Simulation summary

compound	space group	system	method	result
Sn₂HfGeO₆	R3, rhombohedral	-	HSE06	calculated E_gap 2.9 eV
CrMnRh₄Al₂	P4/mmm, tetragonal	-	OFR2	cell volume per atom 13 Å³ per atom
Ga2IBr	C2/m	-1.6% biaxial strain in the (001) plane	HSE06+D3	calculated E_gap 1.3 eV
CoSn2	Fddd	-	r²SCAN	calculated E_gap 0.0 eV
HfPt₂S₂Se₄	P3̄m1, trigonal	-	r²SCAN+D3(BJ)	mass per unit volume 7.967 g/cm^3; mean distance to the closest neighbouring atom 2.518 angstrom; a 3.680 angstrom; length of lattice vector c 16.86 angstrom; average of the 6 shortest interatomic distances from the Hf site 2.549 angstrom
TiSnZrS3Se3	R3	-	SevenNet-l3i5+D3(BJ) (machine-learned potential)	heat of formation -1.0 eV atom⁻¹
ScTaS₄	P2/m, monoclinic	+0.8% biaxial strain in the (100) plane	HISS+SOC	calculated lowest direct bandgap 1.248 eV
Zr3TiPd12	P-3m1	-	GGA-PBEsol	mean density of states in a window of roughly ±0.4 eV centred on EF 0.269 states/eV per atom